rocksalt-structured Al0.67Sc0.33N with substitutional Hf (18.8% of cation sites) and charge-compensating cation vacancies (6.25% of cation sites) (fully relaxed, single Al20Sc16Hf9N48 SQS) was studied in r2SCAN+rVV10, where its effective coordination number of Sc equals 5.7, its mean bond length around Sc equals 2.192 angstrom, its effective coordination number of Al equals 5.5, its mean bond length around Al equals 2.073 angstrom, its effective coordination number of Hf equals 5.7 and its mean bond length around Hf equals 2.161 angstrom. Sc,F-codoped polar orthorhombic ZrO2 (Pca2₁) with Sc on 6.25% of cation sites and F on 3.12% of anion sites (fully relaxed, single Zr30Sc2O62F2 SQS) was studied in r2SCAN+rVV10, where its effective coordination number of Sc equals 6.9, its mean bond length around Sc equals 2.150 angstrom, its effective coordination number of Zr equals 6.7, its mean bond length around Zr equals 2.145 angstrom, its effective coordination number of O equals 3.4 and its mean bond length around O equals 2.142 angstrom. Within r2SCAN+rVV10, perovskite LaScO3 ((110) film at -2% biaxial strain, space group Pnma) (remark: not checked against measurements) is found to have an effective coordination number of Sc of 6, a largest Sc displacement magnitude u_max from ideal positions of 0.00 angstrom and a largest O displacement magnitude u_max from ideal positions of 0.58 angstrom. Sc-doped monoclinic HfO2 (P21/c) with 6.25% of cation sites doped, charge-compensating O vacancies on 1.56% of O sites and uncompensated O vacancies on a further 3.12% (fully relaxed, single Hf30Sc2O61 SQS) was studied in r2SCAN+rVV10, where its effective coordination number of Sc equals 6.1, its mean bond length around Sc equals 2.122 angstrom, its effective coordination number of Hf equals 6.5, its mean bond length around Hf equals 2.121 angstrom, its effective coordination number of O equals 3.4 and its mean bond length around O equals 2.122 angstrom. perovskite-structured SmScO3 (sp. gr. Pnma, zero external stress) was studied in r2SCAN+rVV10 (remark: not checked against measurements), where its effective coordination number of Sc equals 6, its largest Sc displacement magnitude u_max from ideal positions equals 0.00 angstrom and its largest O displacement magnitude u_max from ideal positions equals 0.69 angstrom. non-polar orthorhombic (Pbcn) HfO2 with Sc on 6.25% of the cation sites, compensating vacancies on 1.56% of the O sites and uncompensated vacancies on 1.56% of the O sites (fully relaxed, single Hf30Sc2O62 SQS) was studied in r2SCAN+rVV10, where its effective coordination number of Sc equals 5.4, its mean bond length around Sc equals 2.080 angstrom, its effective coordination number of Hf equals 5.7, its mean bond length around Hf equals 2.077 angstrom, its effective coordination number of O equals 2.9 and its mean bond length around O equals 2.078 angstrom. polar orthorhombic (Pca21) Hf0.5Zr0.5O2 with Sc on 6.25% of the cation sites and compensating vacancies on 1.56% of the O sites (clamped to the polar phase's (111) plane at -3% biaxial strain, in its own lowest orientation, one quasi-random Hf15Zr15Sc2O63 cell) was studied in r2SCAN+rVV10, where its effective coordination number of Sc equals 6.3, its mean bond length around Sc equals 2.114 angstrom, its effective coordination number of Hf equals 6.7, its mean bond length around Hf equals 2.107 angstrom, its effective coordination number of Zr equals 6.7 and its mean bond length around Zr equals 2.120 angstrom. monoclinic P21/c Hf0.5Zr0.5O2 with 12.5% cation-site Sc doping and 3.12% of O sites vacant for charge compensation (coherent with the (111) plane of the polar phase at +2% biaxial strain, in its own most stable orientation, one SQS supercell (Hf14Zr14Sc4O62)) was studied in r2SCAN+rVV10, where its effective coordination number of Sc equals 6.1, its mean bond length around Sc equals 2.122 angstrom, its effective coordination number of Hf equals 6.5, its mean bond length around Hf equals 2.116 angstrom, its effective coordination number of Zr equals 6.5 and its mean bond length around Zr equals 2.134 angstrom. Within r2SCAN+rVV10, tetragonal (P42/nmc) HfO2 co-doped with 3.12 at.% Sc and 3.12 at.% Nb (cation basis) (fully relaxed, single Hf30ScNbO64 SQS) is found to have an effective coordination number of Sc of 6.4, a mean bond length around Sc of 2.162 angstrom, an effective coordination number of Hf of 6.6, a mean bond length around Hf of 2.137 angstrom, an effective coordination number of Nb of 4.3 and a mean bond length around Nb of 1.925 angstrom. Within r2SCAN+rVV10, HfO2 in the tetragonal P42/nmc structure with Sc replacing 6.25% of the cations, charge-balanced by vacancies on 1.56% of the O sites (coherent with the (001) plane of the polar phase at 0% biaxial strain, in its own most stable orientation, one SQS supercell (Hf30Sc2O63)) (remark: the tetragonal cell is distorted, and is tetragonal only on average) is found to have an effective coordination number of Sc of 6.0, a mean bond length around Sc of 2.133 angstrom, an effective coordination number of Hf of 6.6, a mean bond length around Hf of 2.131 angstrom, an effective coordination number of O of 3.4 and a mean bond length around O of 2.131 angstrom. monoclinic P21/c ZrO2 with 6.25% cation-site Sc doping and 1.56% of O sites vacant for charge compensation (coherent with the (001) plane of the polar phase at -2% biaxial strain, in its own most stable orientation, one SQS supercell (Zr30Sc2O63)) was studied in r2SCAN+rVV10, where its effective coordination number of Sc equals 6.2, its mean bond length around Sc equals 2.109 angstrom, its effective coordination number of Zr equals 6.6, its mean bond length around Zr equals 2.120 angstrom, its effective coordination number of O equals 3.4 and its mean bond length around O equals 2.119 angstrom. polar orthorhombic (Pca21) HfO2 with Sc on 12.5% of the cation sites and Nb on 12.5% of the cation sites (fully relaxed, single Hf24Sc4Nb4O64 SQS) was studied in r2SCAN+rVV10, where its effective coordination number of Sc equals 6.6, its mean bond length around Sc equals 2.151 angstrom, its effective coordination number of Hf equals 6.8, its mean bond length around Hf equals 2.127 angstrom, its effective coordination number of Nb equals 6.5 and its mean bond length around Nb equals 2.041 angstrom. Within r2SCAN+rVV10, anatase TiO2 co-doped with 2 Sc substituting for Ti and 2 interstitial H per 8 formula units (space group P-1, lowest-energy configuration sampled, fully relaxed at zero pressure) (remark: not checked against measurements) is found to have an effective coordination number of Sc of 5.9, a largest Sc displacement magnitude u_max from ideal positions of 0.10 angstrom, a largest O displacement magnitude u_max from ideal positions of 0.51 angstrom, a mean bond distance around H of 0.977 angstrom, a shortest H bond length of 0.977 angstrom and an effective coordination number of H of 1. Within r2SCAN+rVV10, Sc-doped antipolar orthorhombic Pbca ZrO2 with 12.5% Sc on the cation sites and 3.12% charge-compensating O vacancies on the O sites (fully relaxed, single Zr28Sc4O62 SQS) is found to have an effective coordination number of Sc of 6.4, a mean bond length around Sc of 2.140 angstrom, an effective coordination number of Zr of 6.6, a mean bond length around Zr of 2.140 angstrom, an effective coordination number of O of 3.4 and a mean bond length around O of 2.141 angstrom. Gd,Sc-codoped t-Hf0.5Zr0.5O2 (P42/nmc) with 6.25% Gd and 6.25% Sc on the cation sublattice and 3.12% of O sites vacant for charge compensation (fully relaxed, single Hf14Zr14Gd2Sc2O62 SQS) was studied in r2SCAN+rVV10, where its effective coordination number of Sc equals 6.4, its mean bond length around Sc equals 2.143 angstrom, its effective coordination number of O equals 3.5 and its mean bond length around O equals 2.156 angstrom. ZrO2:Sc,F (antipolar Pbca, Sc = 12.5% of cations, F = 6.25% of anions) (fully relaxed, single Zr28Sc4O60F4 SQS) was studied in r2SCAN+rVV10, where its effective coordination number of Sc equals 6.9, its mean bond length around Sc equals 2.151 angstrom, its effective coordination number of Zr equals 6.8, its mean bond length around Zr equals 2.145 angstrom, its effective coordination number of O equals 3.5 and its mean bond length around O equals 2.141 angstrom. Within r2SCAN+rVV10, (Sc,Ta)-codoped HfO2 in the non-polar Pbcn phase, with Sc on 6.25% and Ta on 6.25% of cation sites (fully relaxed, single Hf28Sc2Ta2O64 SQS) is found to have an effective coordination number of Sc of 5.9, a mean bond length around Sc of 2.105 angstrom, an effective coordination number of Hf of 5.8, a mean bond length around Hf of 2.079 angstrom, an effective coordination number of Ta of 5.7 and a mean bond length around Ta of 1.987 angstrom. Within r2SCAN+rVV10, tetragonal (P42/nmc) HfO2 with Sc on 6.25% of the cation sites and W on 3.12% of the cation sites (stress-free, one quasi-random Hf29Sc2WO64 cell) is found to have an effective coordination number of Sc of 6.4, a mean bond length around Sc of 2.156 angstrom, an effective coordination number of Hf of 6.6, a mean bond length around Hf of 2.136 angstrom, an effective coordination number of W of 4.3 and a mean bond length around W of 1.838 angstrom. Within r2SCAN+rVV10, polar orthorhombic (Pca21) Hf0.25Zr0.75O2 with Sc on 6.25% of the cation sites and compensating vacancies on 1.56% of the O sites (stress-free, one quasi-random Zr23Hf7Sc2O63 cell) is found to have an effective coordination number of Sc of 6.2, a mean bond length around Sc of 2.138 angstrom, an effective coordination number of Zr of 6.7, a mean bond length around Zr of 2.144 angstrom, an effective coordination number of Hf of 6.6 and a mean bond length around Hf of 2.125 angstrom. TiO2 in the rutile structure with Sc on 1 of the Ti sites and H on 1 of the interstitial sites in 8 formula units (lowest-energy config. found, stress σ = 0, s.g. P1) was studied in r2SCAN+rVV10 (remark: not checked against measurements), where its effective coordination number of Sc equals 6, its largest Sc displacement magnitude u_max from ideal positions equals 0.03 angstrom, its largest O displacement magnitude u_max from ideal positions equals 0.22 angstrom, its mean bond distance around H equals 0.980 angstrom, its shortest H bond length equals 0.980 angstrom and its effective coordination number of H equals 1. Within r2SCAN+rVV10, antipolar orthorhombic (Pbca) Hf0.5Zr0.5O2 with Sc on 12.5% of the cation sites and Nb on 12.5% of the cation sites (stress-free, one quasi-random Hf12Zr12Sc4Nb4O64 cell) is found to have an effective coordination number of Sc of 6.7, a mean bond length around Sc of 2.159 angstrom, an effective coordination number of Hf of 6.8, a mean bond length around Hf of 2.132 angstrom, an effective coordination number of Zr of 6.8 and a mean bond length around Zr of 2.142 angstrom. Within r2SCAN+rVV10, layered hexagonal GaN (layers constrained to be planar) with 50% of the cations replaced by Sc atoms that fill adjacent basal planes one after another (Ga24Sc24N48 supercell, cell shape and volume relaxed to zero stress) is found to have an effective coordination number of Sc of 4.7, a mean bond length around Sc of 2.113 angstrom, an effective coordination number of Ga of 4.9, a mean bond length around Ga of 2.084 angstrom, an effective coordination number of N of 4.8 and a mean bond length around N of 2.098 angstrom. ZrO2 in the antipolar Pbca structure, dual-substituted on the cation sublattice with 6.25% Sc and 6.25% Nb (fully relaxed, single Zr28Sc2Nb2O64 SQS) was studied in r2SCAN+rVV10, where its effective coordination number of Sc equals 6.8, its mean bond length around Sc equals 2.167 angstrom, its effective coordination number of Zr equals 6.8, its mean bond length around Zr equals 2.147 angstrom, its effective coordination number of Nb equals 6.7 and its mean bond length around Nb equals 2.052 angstrom. Within r2SCAN+rVV10, anatase-phase TiO2 in which 1 Sc and 1 Ta replace Ti atoms in a cell of 16 formula units (zero-stress geometry, most favorable configuration found, SG Pmm2) (remark: not checked against measurements) is found to have an effective coordination number of Sc of 5.9, a largest Sc displacement magnitude u_max from ideal positions of 0.00 angstrom, a mean bond distance around Ta of 1.963 angstrom, a shortest Ta bond length of 1.915 angstrom, an effective coordination number of Ta of 5.9 and a largest Ta displacement magnitude u_max from ideal positions of 0.04 angstrom. TiO2 in the rutile structure with Sc on 2 of the Ti sites and 1 O site left vacant in 8 formula units (most stable structure found, monoclinic Cm, (110) film epitaxially constrained to MoO2) was studied in r2SCAN+rVV10 (remark: not checked against measurements; for one orientation of the dopants), where its effective coordination number of Sc equals 5, its largest Sc displacement magnitude u_max from ideal positions equals 0.46 angstrom and its largest O displacement magnitude u_max from ideal positions equals 0.22 angstrom. tetragonal (P42/nmc) ZrO2 with Sc on 18.8% of the cation sites and compensating vacancies on 4.69% of the O sites (stress-free, one quasi-random Zr26Sc6O61 cell) was studied in r2SCAN+rVV10, where its effective coordination number of Sc equals 6.7, its mean bond length around Sc equals 2.161 angstrom, its effective coordination number of Zr equals 7.0, its mean bond length around Zr equals 2.161 angstrom, its effective coordination number of O equals 3.7 and its mean bond length around O equals 2.163 angstrom. antipolar Hf0.5Zr0.5O2 (orthorhombic, Pbca, No. 61) with cation-site occupancies of 6.25% La and 6.25% Sc and a compensating O-site vacancy fraction of 3.12% (fully relaxed, single Hf14Zr14La2Sc2O62 SQS) was studied in r2SCAN+rVV10, where its effective coordination number of Sc equals 6.8, its mean bond length around Sc equals 2.163 angstrom, its effective coordination number of O equals 3.3 and its mean bond length around O equals 2.139 angstrom.